Calculated properties

Ti2O(PO4)2 (P-1), Ti vacancy, site 2i at 0.14 0.38 0.31 / DFT-HSE06 / double donor level (2+/1+) above Ev 1.35 eV / double donor level (2+/1+) below Ec 3.45 eV / double acceptor level (1−/2−) above Ev 2.67 eV / double acceptor level (1−/2−) below Ec 2.13 eV / transition level (2−/4−) above Ev 3.49 eV / transition level (2−/4−) below Ec 1.30 eV
monoclinic As₂BaO₆ (No. 15), (010) slab, 2 O termination above As / DFT-r2SCAN / surface energy σ 0.63 J/m2
YBiO4 (P2/c), interstitial Y / r²SCAN with HSE06 band edges / transition level (3+/1+) above Ev 1.96 eV / transition level (3+/1+) below Ec 0.20 eV
tetragonal AgAsIn₂Se₂ (No. 119), (103) slab, half a plane of AsSe₂ termination above AgIn₂ / r²SCAN+rVV10 / average surface energy of the two slab faces 0.75 J/m2 / azimuthally averaged mean surface stress (tensile > 0) 0.4 N/m
Sr2CuGaO3S (P4/nmm), interstitial H / r²SCAN with HSE06 band edges / transition level (1+/1−) above Ev 1.27 eV / transition level (1+/1−) below Ec 0.79 eV
zinc blende gallium phosphide (No. 216), P vacancy defect / DFT-HSE06 (remark: v_P can rearrange into a lower defect) / metastable triple donor level (3+/2+) above Ev 0.25 eV / metastable triple donor level (3+/2+) below Ec 1.98 eV / metastable double donor level (2+/1+) above Ev 0.09 eV / metastable double donor level (2+/1+) below Ec 2.15 eV / metastable donor level (1+/0) above Ev 1.31 eV / metastable donor ionization energy (1+/0) 0.93 eV
rhombohedral Al₈Mn₅, (022̄1) slab, Mn termination above Al (out of 3 Al) and 2 Mn / DFT-r2SCAN / work function Φ 4.13 eV
orthorhombic Al₄La₂O₉ (No. 55), (100) slab, La (out of LaAlO₂) termination above AlO₂ (out of LaAlO₂) and 2 O, from the bulk band edges / DFT-HSE06 / EA -1.61 eV
tetragonal BaSrZn (No. 107), (101) slab, Sr termination above Ba / DFT-r2SCAN / work function Φ 2.69 eV
monoclinic ordered CdGeAs₁.₅P₀.₅ (No. 5), Ge vacancy defect, in the growth limit that most favours this defect / r²SCAN+rVV10 with HSE06 band edges / defect formation energy at mid-gap 1.44 eV
α-lithium orthoborate, self-trapped hole polaron / DFT-r2SCAN / energy gain of the trapped state over the delocalized state 0.97 eV / level energy relative to the VBM (E − E_VBM) 2.48 eV / strain energy of the distorted lattice 1.51 eV
zircon-type scandium vanadate (No. 141), Si atom occupying a vanadium lattice site / r²SCAN with HSE06 band edges (remark: further charges may be stable) / acceptor ionization energy (0/1−) 1.06 eV / acceptor level (0/1−) below Ec 3.10 eV
fluorite-type calcium fluoride (No. 225), migration of the Sn interstitial, charge state +2 / DFT-r2SCAN (remark: r2SCAN's barrier changed by -0.37 eV from the smaller supercell to the larger, so it may not be converged in the cell's size) / migration barrier in all three dimensions 2.67 eV
tetragonal ordered In₀.₅Al₀.₅P (No. 122), Al vacancy defect / r²SCAN with HSE06 band edges / transition level (3+/1+) above Ev 0.47 eV / transition level (3+/1+) below Ec 1.89 eV / triple acceptor level (2−/3−) above Ev 1.60 eV / triple acceptor level (2−/3−) below Ec 0.75 eV
orthorhombic magnesium heptaboride (No. 74), (011) slab, 2 B termination above MgB₂, from the bulk band edges / DFT-HSE06 / ionization potential 5.78 eV
monoclinic CuGaSTe (No. 9), (010) slab, Ga termination above TeS, from the bulk band edges / DFT-HSE06 / EA 3.84 eV